Simulation summary

formula	space group	system	theory	result
double perovskite Sr2AlTaO6	Fm-3m	+2% uniaxial strain along [110]	DFT-PBEsol	atomic volume 11.9 Å3/atom
W2Re2S5Te3	P3m1	+2% biaxial strain in the (0001) plane, other dimensions held	rev-vdW-DF2	density of states N(E) averaged over approximately E$_{F}$ ± 0.4 eV 0.404 states/eV per atom; energy relative to the unstrained structure 10.09 meV/atom; half-trace of the in-plane stress tensor (compression negative) 3.869 GPa
Cu$_{2}$ZnGeTe$_{4}$	#121	biaxial ε$_{∥}$ = +1%, (110) plane	vdW-DF-cx	energy relative to the unstrained structure 1.590 meV/atom; half-trace of the in-plane stress tensor (compression negative) 0.917 GPa
Lu3NiAl3Ge2	P-62m	on the lattice of Y3NiAl3Ge2	DFT (r2SCAN)	density of states N(E) averaged over approximately E$_{F}$ ± 0.2 eV 0.436 states/eV per atom